Simulation summary

gas-phase oxidative addition MoCp2 + NH3 → MoH(NH2)Cp2 by ωB97X-D3(BJ) => N···H distance for the cleaved bond in the product 2.37 angstrom, product Mayer bond order for the broken nitrogen–hydrogen bond 0.00, distance between the newly bonded Mo and N atoms in the product 2.08 angstrom, Mayer bond order of the product's new molybdenum–nitrogen bond 0.96, distance between the newly bonded Mo and H atoms in the product 1.66 angstrom, Mayer bond order of the product's new molybdenum–hydrogen bond 0.82
dissociation of adsorbed SiH2OC(CH3)(CHC(CH3)(O)) into acac* and SiH2* on Ir(111), acac: acetylacetonate by r2SCAN+rVV10//rev-vdW-DF2 (remark: not checked against measurements; a pose with a barely broken bond is lower) => ΔE_rxn (species adsorbed separately) 0.15 eV
Si(100) 2×1 with both atoms of every dimer bearing one H, etch step (*Si)2(*SiH)SiCl + Cl2(g) → (*Si)2SiCl2 + *SiHCl (Cl2 breaking the Si-Si dimer bond), cell area 1.18 nm² by HSE06-D3(BJ)//r2SCAN+rVV10 with a ωB97M-V cluster correction (remark: not checked against measurements) => pre-reaction adsorption energy, negative for a bound state -0.28 eV, reaction energy from the separated reactants to the product -3.55 eV
the aqueous cleavage of the Si-Si bond of Si(SiH3)(OH)2-SiH3 (a cluster model of silicon) by F⁻ with NH4⁺, 3 further explicit waters, etchant at 1 mol/L, its parts already together, associative path by ωB97M-V/SMD//B3LYP-D4 (remark: this method missed its lab check) => largest free energy barrier at 25 °C measured from the reactants or any preceding minimum 40.4 kJ mol⁻¹, decadic logarithm of the Eyring–Polanyi rate per bond in s⁻¹ at 25 °C with the pre-formed etchant complex at 1 mol dm⁻³ 5.7
decomposition of adsorbed CH2OH to adsorbed CH2 and adsorbed OH on Co/Si-terminated CoSi(100) by harmonic transition-state theory on r2SCAN+rVV10//rev-vdW-DF2 (remark: the same calculation in rev-vdW-DF2 missed its lab check on barriers; the slab's lower magnetic state isn't used) => log10(k_f/s⁻¹) at 200 °C 11.7, log10(k_f/s⁻¹) at 300 °C 12.0, log10(k_f/s⁻¹) at 400 °C 12.2
amorphous mixed oxide of indium, gallium and zinc in the atomic proportions 2:2:1, O atom (bonded to 1 In, 1 Ga and 1 Zn; 3.42 Å from the defect) at interstitial H (charge +1; as a hydroxyl; nearest metals Zn at 2.5 Å, Zn at 2.7 Å, Ga at 2.8 Å, In at 2.8 Å and In at 2.9 Å) by HSE06 on r2SCAN geometries (remark: such values missed their lab check; a learned potential made the glass) => ¹⁷O quadrupole coupling C_Q (eQV_zz/h) 4.72 MHz
bond scission in a free Rh(SiH3)(CO)2 molecule to form Rh(CO)2 and SiH3 by CCSD(T)//ωB97X-D3(BJ) (remark: not checked against measurements) => dissociation energy at 0 K 3.01 eV
InP (indium phosphide), interstitial phosphorus (P_i), charge +2, spin 1/2, about C3v symmetry, nucleus: P with 4 In at 2.50 to 2.57 Å, 4.93 Å from the atom with the most spin, mean of 3 alike by r2SCAN on HSE06 geometries (remark: this charge is never the stable one) => Voronoi atomic spin population ρ 0.011 electrons
clean W(110), (cyclopentadienyl)trimethoxohafnium adsorbed on a full inhibitor layer of acetic acid (bound by AcOH → C2H3O2* + ½ H2; 7.4 per nm²), less one molecule per cell,, at a gas pressure of 10 Pa, in a 1.48 nm² simulation cell by transition-state theory on r2SCAN+rVV10 (remark: not checked against measurements; with estimated vibrations) => common logarithm of the fraction of sites occupied by the intact molecule at equilibrium at 250 °C, disregarding reactions -11.1
isolated Cu⁰–Pd⁰ atom pair, lowest-lying state found, classical elastic scattering, repulsive part of the interaction, vs. relative kinetic energy by scalar-relativistic MP2 (remark: not checked against measurements; less sure, as one determinant describes the pair poorly) => σ_MT(E = 100 eV) 4.09 Å²
MgO (magnesium oxide), magnesium vacancy (VMg), charge -1, spin 1/2, about C4v symmetry, nucleus: O with 6 Mg at 2.08 to 2.15 Å, 2.93 Å from the atom with the most spin, mean of 4 alike by HSE06 (remark: HSE06, which gave the structure, may spread the hole too far) => principal component of A(¹⁷O) with the smallest absolute value 2.78 MHz, ¹⁷O principal hyperfine coupling constant (middle by magnitude) 2.81 MHz, largest-magnitude principal value of the ¹⁷O hyperfine tensor -11.9 MHz, A_iso^core(¹⁷O) 3.91 MHz
Mo (molybdenum), r²SCAN geometry by LAK => ρ₀λ product (constant mean free path approximation) 6.47 ×10⁻¹⁶ Ω m²
a single Cu adatom on Rh(111) with a quarter monolayer of Cl by r2SCAN+rVV10 (remark: not checked against measurements; the adatom is metastable, as it's lower once it enters or rearranges the surface; it may sink or react before it hops; the slab's magnetism may be an artefact; the added element's arrangement is assumed) => lowest hopping diffusion barrier 0.425 eV
niobium film strained to the in-plane lattice constant of bare TiC(100), film thickness 1 ML by r2SCAN+rVV10 => WF 4.18 eV, shortest bond from the contact layer to a substrate C atom 2.05 angstrom, first-layer Bader charge per atom 0.28 e, absolute value of the Hirshfeld-projected spin moment per atom, top layer 0.71 Bohr magnetons, d-band centre of the outermost atomic layer, referenced to the Fermi energy 0.84 eV
clean Ru(0001), B atom (in BCl2; bonded to 2 Cl, and to 3 Ru of the surface) of the adsorbed product of the step BCl3 → BCl2* + Cl*, adsorbate coverage of 0.99 per nm² by PBEsol ΔSCF on r2SCAN+rVV10 geometries (remark: not checked against measurements; the product may have lower forms) => XPS chemical shift of B 1s vs. B bonded to 3 Cl in BCl3(g) (adsorbate-free surface work function added) -4.41 eV
AlN (aluminum nitride) in F-43m, Sn_N at the ISF on the (111) plane, in the q = -1 charge state by r2SCAN (VASP) (remark: not checked against measurements; uncertain by about 0.02 eV from the potential step across the fault) => dopant segregation energy at the site closest to the fault plane, taken from the side of the polar fault with the lower dopant energy, negative values meaning segregation is favored 0.602 eV, minimum segregation energy over sites near the planar fault, for the side of the polar fault on which the defect has the lower energy, negative if bound to the fault 0.144 eV